harmonic transition-state theory on r2SCAN+rVV10//rev-vdW-DF2 run on reaction CH4* → CH3* + H* on Si-terminated IrSi(011) (axes b < a < c) precovered with 8.9 CH3 per nm², slab area 1.57 × 10⁻¹⁴ cm² per cell (remark: the same calculation in rev-vdW-DF2 missed its lab check on clean surfaces' barriers; the layer rearranges into a lower form than its reference; the layer has a lower arrangement that the search missed; counts from the reactant's rearranged layer; the top may be too high, as its layer is in a higher form than the reactant's) finished: base-10 logarithm of the forward reaction rate constant in s⁻¹ at 200 °C = -9.8, base-10 logarithm of the forward reaction rate constant in s⁻¹ at 300 °C = -6.5, base-10 logarithm of the forward reaction rate constant in s⁻¹ at 400 °C = -4.2
LC-ωPBE-D3(BJ)/SMD//B3LYP-D4 run on hydrolysis of Si(OH)₃-OSi(CH₃)₃ at the Si-O bond by H2O with H₃PO₄ as helper, in water (cluster model of a silylated oxide or low-k film), with 3 extra explicit water molecules and 1 M etchant, via an associative route (remark: this method missed its lab check) finished: G_rel of the reactant complex (RC) at 25 °C, with the infinitely separated reactants set to zero = 19.4 kJ/mol, ΔG‡(TS1) vs. separated reactants (Si–O formation + H transfer, 25 °C) = 75.1 kJ/mol, Gibbs free energy of the first intermediate (adduct) relative to the separated reactants at 25 °C = 64.4 kJ/mol, ΔG(TS2, 2 H transfers) vs. separated reactants at 25 °C = 75.5 kJ/mol, G_rel of intermediate 2 (adduct, 25 °C, reference: reactants at infinite separation) = 80.6 kJ/mol, Gibbs free energy of the product complex relative to the separated reactants at 25 °C = 35.0 kJ/mol
PBEsol on rescaled r2SCAN geometries run on Os in P6₃/mmc, freestanding 1.08 nm (0001) film, slab of 5 atomic layers, ordered O adlayer (7.7 atoms/nm²) on the top surface (remark: this method missed its lab check on elements' work functions) finished: mean work function φ (upper and lower surfaces) = 5.52 eV
RPBE run on PtAl₂ in Fm-3m, C1 (fluorite) structure, hydrostatic pressure held at 4 GPa, pulled along [100] with the remaining stresses relaxed to that hydrostatic state, stress and strain zeroed after pressurization (remark: past the first instability in r2SCAN) finished: true stress σ at a tensile strain of 25% = 19.0 GPa, true stress σ at a tensile strain of 27.5% = 21.3 GPa, true stress σ at a tensile strain of 30% = 23.5 GPa, true stress σ at a tensile strain of 32.5% = 26.0 GPa, true stress σ at a tensile strain of 35% = 28.3 GPa, true stress σ at a tensile strain of 37.5% = 30.3 GPa
rev-vdW-DF2 run on surface reaction Rh(CH₂CHCH₂)₃* + O* ⟶ Rh(CH₂CHCH₂)₂* + CH₂CH(CH₂)O* on the Rh(100) slab (remark: the barrier may be far too high, as the path may not begin at the reactant's lowest pose; the path may not begin at the reactant's pose; DFT didn't follow the whole path) finished: rhodium-carbon distance in the activated complex (bond being broken) = 2.10 Å, C–O distance in the transition state, forming bond = 3.39 Å, magnitude of the imaginary vibrational wavenumber at the saddle point, slab kept rigid = 55 cm-1, net Bader charge of the adsorbate at the transition state = -1.13 e, zero-point vibrational energy correction to the forward reaction barrier = -0.03 eV
HSE06 on r2SCAN geometries run on amorphous Ga-Zn oxide (Ga:Zn = 5:1), nearest metal to an H on metal at an O vacancy holding one H (charge -1; with two electrons trapped on metals) (remark: such values missed their lab check; a learned potential made the glass) finished: mean abs(C_Q) of ⁶⁷Zn for 4 sites with Zn as that atom = 22.7 MHz, lowest absolute value of C_Q(⁶⁷Zn) across 4 Zn-occupied sites = 14.1 MHz, largest absolute ⁶⁷Zn NQCC (C_Q) of 4 sites with Zn in that position = 29.2 MHz, 1σ spread in the magnitude of C_Q(⁶⁷Zn) across 4 Zn sites = 7.2 MHz
r²SCAN run on amorphous 2:3:1 indium-gallium-zinc oxide, Ga atom (bonded to 4 O; 3.26 Å from the defect) at an O vacancy (charge +2; the missing O was bonded to 1 In and 2 Ga; nearest metals In at 1.9 Å, Ga at 2.5 Å, Ga at 2.6 Å, Ga at 3.0 Å and Ga at 3.3 Å) (remark: not checked against measurements; a learned potential made the glass; without the cell's charged background, about 0.2 eV higher per unit of positive charge; with the core hole its sign may differ) finished: initial-state Ga 1s core-level binding energy shift relative to the Ga average in the defect-free film = -0.07 eV, initial-state contribution to the Ga 1s binding energy shift, referenced to the same atom with no defect present = 0.12 eV
RPBE on r2SCAN geometries run on HfN in Fm-3m, solute Ga atoms, chemical-potential range limited by precipitation of the pure elements or by vacancies forming spontaneously, without other compounds as competing phases (remark: the same calculation in r2SCAN missed its lab check) finished: equilibrium activation energy Q for diffusion via Hf vacancies in the Hf-rich limit, measured from its lowest-energy site = 3.79 eV, Hf-rich equilibrium activation enthalpy of diffusion via V_N, with its most stable site as the zero of energy = 3.05 eV, N-rich equilibrium activation enthalpy of diffusion via V_Hf, with its most stable site as the zero of energy = 2.85 eV, equilibrium activation energy Q for diffusion via N vacancies in the N-rich limit, measured from its lowest-energy site = 5.18 eV
HSE run on zinc-blende GaAs in F-43m, Ga on As's site next to interstitial Li, in its lowest form at each charge finished: relaxation volume in charge state -1 with the Fermi level at the valence band maximum = 11.5 Å³, Ω_rel for q = -1 with E_F at the conduction-band minimum = -7.2 Å³, sensitivity of the defect formation energy to biaxial tensile strain in the (001) plane, charge state -1, electron chemical potential at the VBM = -60 meV/%, lowest slope of formation energy vs. tensile strain among defect orientations, uniaxial stress along [110], charge -1, Fermi level at the valence band maximum = -35 meV/%, strain coefficient of the formation energy (tension positive) for uniaxial loading along [110] with free lateral relaxation, most positive over orientations, charge -1, Fermi level at E_V = -24 meV/%
HSE run on 4H-SiC, beryllium incorporated on the silicon sublattice neighboring titanium incorporated on the silicon sublattice, Si_h–Si_k site pair, M(q = -1) = 1 μ_B, M(q = -2) = 0 μ_B (remark: the carrier changes its orbital on the way; such barriers missed their lab check, and real ones can be far lower) finished: classical e⁻ capture barrier (CCD curve crossing, q_initial = -1) = 0.66 eV, activation barrier for capture of an electron at charge -1, Marcus model = 1.07 eV
r²SCAN run on (21-31) twin boundary in hcp ruthenium containing silver impurities, replacing Ru, 1.07 solute atoms per nm² finished: shortest silver-ruthenium distance = 2.66 Å, Q_Bader of solute Ag = -0.12 e, additional expansion perpendicular to the boundary plane vs. the clean boundary = 0.05 Å
LAK on r2SCAN geometries run on GaN:Zr (P6₃mc) with [Zr] = 6.1×10²⁰ cm⁻³ (1.39% of Ga sites), neutral dopants on a regular lattice, r2SCAN cell of the dopant-free crystal, SOC off (remark: not checked against measurements) finished: Fermi level position above the CBM = 0.909 eV
r²SCAN run on a-In-Ga-O (cation ratio In:Ga = 1:2), Ga atom (bonded to 4 O; to 5 O without the defect; 2.27 Å from the defect) at an O vacancy (charge +2; the missing O was bonded to 1 In and 3 Ga; nearest metals Ga at 1.8 Å, Ga at 2.3 Å, In at 2.8 Å, Ga at 3.2 Å and Ga at 3.5 Å) (remark: not checked against measurements; a learned potential made the glass; without the cell's charged background, about 0.2 eV higher per unit of positive charge; with the core hole its sign may differ) finished: initial-state Ga 1s core-level binding energy shift relative to the Ga average in the defect-free film = 0.40 eV, initial-state contribution to the Ga 1s binding energy shift, referenced to the same atom with no defect present = 0.09 eV
ωB97M-V/SMD//B3LYP-D4 run on the first transition state in the aqueous cleavage of the Si-Si bond of SiH(SiH3)2-SiH3 (a cluster model of silicon) by OH⁻, 6 further explicit waters, etchant at 1 mol/L, associative path; at this point: Si-O forms finished: Wiberg index of the scissile Si–Si bond to the leaving group = 0.88, IAO net charge q(Si) of the central atom = 0.19 e, IAO-derived partial atomic charge on the Si being displaced = 0.25 e, Wiberg index of the developing Si···O bond = 0.18
r²SCAN run on interstitial H in amorphous In2O3 (in cells of 150 atoms), charge -1, H bonded to an O whose In neighbours lie at 2.12, 2.13, 2.31 Å, next O at 1.63 Å from the H (remark: a learned potential made the glass; this method's wavenumbers just missed their lab check) finished: harmonic O–H stretch wavenumber = 3100 cm-1, O-H bond length = 0.994 Å, Bader charge of H = 0.61 e
RPBE ΔSCF on r2SCAN+rVV10 geometries run on clean W(110) surface, N atom (bonded to 2 C and Sn, and to W of the surface; one of 2 alike) of intact adsorbed Sn(NMe2)4, coverage 0.88 × 10¹⁴ cm⁻² (remark: not checked against measurements; at best metastable, as a reacted form is lower) finished: Fermi-referenced nitrogen 1s binding energy plus the adsorbate-free surface's work function, minus the 1s binding energy of nitrogen bonded to 2 C and Sn in gaseous Sn(NMe2)4 = -0.51 eV
HISS run on α-Al₂O₃ in R-3c, fluorine incorporated on the oxygen sublattice, overall spin moment 1 μB when the defect charge is 0, 0 μB when it is -1 (remark: one charge is never the lowest (negative U); it has rearranged away from the named sites; such values missed their lab check) finished: vertical absorption energy for exciting an electron from the defect at charge -1 to the conduction band = 4.50 eV, vertical emission energy for radiative hole capture at charge state -1 = 4.95 eV
r²SCAN run on Ru2Al3 in I4/mmm, dissolved Ge, rich limits set by the pure elements or spontaneous vacancies, ignoring other compounds (remark: this method missed its lab check; this route is in doubt) finished: equilibrium activation energy Q for diffusion via Ru vacancies in the Ru-rich limit, measured from its lowest-energy site = 8.42 eV, Ru-rich equilibrium activation enthalpy of diffusion via V_Al, with its most stable site as the zero of energy = 2.85 eV, Al-rich equilibrium activation enthalpy of diffusion via V_Ru, with its most stable site as the zero of energy = 3.38 eV, equilibrium activation energy Q for diffusion via Al vacancies in the Al-rich limit, measured from its lowest-energy site = 4.18 eV
r²SCAN run on amorphous 5:1:6 indium-gallium-zinc oxide, O atom (bonded to 2 In and 2 Zn; 2.99 Å from the defect) at an O vacancy (charge 0; the missing O was bonded to 3 In and 1 Zn; nearest metals Zn at 1.6 Å, In at 2.1 Å, In at 2.3 Å, In at 2.8 Å and In at 2.9 Å) (remark: not checked against measurements; a learned potential made the glass; with the core hole its sign may differ) finished: initial-state O 1s core-level binding energy shift relative to the O average in the defect-free film = -0.33 eV, initial-state contribution to the O 1s binding energy shift, referenced to the same atom with no defect present = -0.18 eV
HSE run on zincblende InP in F-43m, silicon incorporated on the phosphorus sublattice, charge 0, spin 1/2, about Cs symmetry, nucleus: Si with 4 In at 2.55 to 2.65 Å, part of the defect and with the most spin (remark: sensitive to the k-mesh; the isotropic part lacks core polarization) finished: Si-29 contact hyperfine constant = -2.45 MHz, axial spin-dipolar term b of the ²⁹Si A-tensor (A∥ = a_iso + 2b) = -33.4 MHz
DFT-LDA run on PtS₂ under PtSSe (Se-Pt-S from the bottom), AbC AcB-stacked bilayer, stacking order: bottom → top, anions: uppercase, in-plane lattices: strained to match (remark: not checked against measurements) finished: distance from the top atomic plane of the lower layer to the bottom atomic plane of the upper layer = 2.661 Å, potential step (top vacuum minus bottom vacuum) = -336.7 mV, rigid-layer shear mode frequency = 23.5 cm-1, rigid-layer LBM frequency = 32.9 cm-1
r2SCAN on HSE06 geometries run on rutile TiO₂ in P4₂/mnm, molybdenum incorporated on the titanium sublattice, charge -1, spin 3/2, about D2h symmetry finished: summed spin population Σρ(Mo) = 2.01 electrons, summed spin population Σρ(O) = 0.35 electrons, summed spin population Σρ(Ti) = 0.64 electrons
r2SCAN+rVV10 run on a rearranged form of hydroxylated tetragonal SrTiO3(001), SrO-ended, with OH that bridge two Sr and lattice OH, after replacing 3.3 OH per nm² by F, 1.21 nm² cell finished: mean net atomic charge (Bader) before modification, surface Sr that gains 1 added F neighbours = 1.63 e, mean Bader charge of surface Sr bonded to 1 added F, after modification = 1.64 e, mean d(Sr–O) of intact back bonds, pre-modification, surface Sr receiving 1 added F = 2.613 Å, average length of the unbroken Sr–O back bonds after surface modification, for surface Sr atoms with 1 added F attached = 2.617 Å
r2SCAN+rVV10 run on a shorted capacitor of wurtzite Al0.86B0.14N (0001) between Ta(111) electrodes, 8 cation planes thick, ordered alloy with zigzag chains of the rarer cation, bcc Ta strained to fit the film, single domain, planes counted from the interface that the polarization points away from (remark: not checked against measurements; an electrode reconstructed; an interface reacted) finished: LDOS at E_F (cation plane 1) = 0.011 per eV per cation, LDOS at E_F (cation plane 2) = 0.00096 per eV per cation, LDOS at E_F (cation plane 3) = 0.00011 per eV per cation, LDOS at E_F (cation plane 4) = 1.8e-05 per eV per cation, LDOS at E_F (cation plane 5) = 6.9e-05 per eV per cation, LDOS at E_F (cation plane 6) = 0.00052 per eV per cation